DFT results

Crystal, System, Theory, Remark, q (stable for all E_F in the 1L-MoS2 gap) [e]
O vacancy near the a-HfO2/monolayer-MoS2 interface, "2.2 Å into the amorphous HfO2 from interface 2, at a site bonded to 3 Hf", r2SCAN+rVV10, one site in one model; shallow levels aren't counted; a lower structure may be missing, 2